According to DFT-HSE06, CsICl2 (caesium dichloroiodide) [#205] has a calculated least direct gap of 3.77 eV. At the DFT-PBE level, Mg3Nb6O11 [#164] (spin-unpolarized) shows a calculated least direct gap of 0.74 eV.